formula & system & theory & remark & result \\
\hline
gas-phase reaction InCp + H2O → In(OH) + CpH & - & ωB97M-V//PBE0-D3(BJ) & not checked against measurements; the barrier from the reactants' complex may be much higher & activation enthalpy at 298 K (one step, from separated reactants) 69.0 kJ/mol; Gibbs energy of activation at 298 K and 1 bar (one step, from separated reactants) 107 kJ/mol; Gibbs energy of activation at 500 K and 1 bar (one step, from separated reactants) 134 kJ/mol; Gibbs energy of activation at 700 K and 1 bar (one step, from separated reactants) 161 kJ/mol \\
gas-phase reaction InMe2(NEtMe) → InMe2(NHMe) + C2H4 & - & PBE0-D3(BJ) & not checked against measurements & activation enthalpy at 298 K (one step) 252.6 kJ/mol; activation entropy at 298 K and 1 bar (one step) 0 J/(mol K) \\
gas-phase silylation reaction TaBr₅ + SiHCl₃ → Ta(SiCl₃)Br₄ + HBr & - & PBE0-D3(BJ)//ωB97X-D3(BJ) & not checked against measurements & activation enthalpy at 298 K (from separated reactants, singlet path) 118.5 kJ/mol \\
the gas-phase reaction RuO4 + Si(OOH)(OSiH3)3 → RuO3(OOSi(OSiH3)3)(OH) & second reactant: a molecular model of a hydroperoxide; surface modeled: silica & PBE0-D3(BJ)//ωB97X-D3(BJ) & not checked against measurements & activation enthalpy at 298 K (from separated reactants, singlet path) 85.0 kJ/mol \\
gas-phase reaction H2O + Si(OCH3)(OSiH3)3 → CH3OH + Si(OH)(OSiH3)3 & second reactant: a molecular model of a methoxy group; surface modeled: silica & PW6B95-D3(BJ)//ωB97X-D3(BJ) & not checked against measurements & activation enthalpy at 298 K (from separated reactants, singlet path) 79.8 kJ/mol \\
the gas-phase reaction GaH2(NEt2) → GaH3 + EtN=CHMe & - & r2SCAN-D4//PBE0-D3(BJ) & not checked against measurements; the saddle lies below the separated products & activation enthalpy at 298 K (one step) 122.2 kJ/mol \\
gas-phase reaction Rh(hfac)(chd) + H2 → RhH(chd) + Hhfac & chd: 1,3-cyclohexadiene, hfac: hexafluoroacetylacetonato & PBE0-D3(BJ) & not checked against measurements; the saddle lies below the separated products; oxidative addition wasn't searched & activation enthalpy at 298 K (one step, from separated reactants) 89.1 kJ/mol; activation entropy at 298 K and 1 bar (one step, from separated reactants) -104 J/(mol K) \\
gas-phase reaction RuBr3 + SiH4 → RuHBr2 + SiH3Br & - & ωB97M(2)//PBE0-D3(BJ) & not checked against measurements; oxidative addition wasn't searched & activation enthalpy at 298 K (one step, from separated reactants) 4.0 kJ/mol \\
gas-phase reaction CH3C(O)OH + Si(CH3)(OSiH3)3 → CH4 + Si(OSiH3)3(OC(O)(CH3)) & second reactant: a molecular model of a methyl; surface modeled: a low-k organosilicate & r2SCAN-D4//ωB97X-D3(BJ) & not checked against measurements & activation enthalpy at 298 K (from separated reactants, singlet path) 122.5 kJ/mol \\
gas-phase reaction ZnMe(NiPr2) → ZnHMe + iPrN=CMe2 & - & CCSD(T)//PBE0-D3(BJ) & not checked against measurements & activation enthalpy at 298 K (one step) 160.7 kJ/mol \\
gas-phase silylation reaction AlH(CH₃)₂ + SiHCl₃ → AlH(SiCl₃)(CH₃) + CH₄ & - & PW6B95-D3(BJ)//ωB97X-D3(BJ) & not checked against measurements & activation enthalpy at 298 K (from separated reactants, singlet path) 109.3 kJ/mol \\
the gas-phase protolysis SiCl(CH3)3 + N2H4 → Si(CH3)3(NHNH2) + HCl & - & CCSD(T)//ωB97X-D3(BJ) & the same calculation in ωB97M-V missed its lab check on activation energies & activation enthalpy at 298 K (from separated reactants, singlet path) 68.2 kJ/mol \\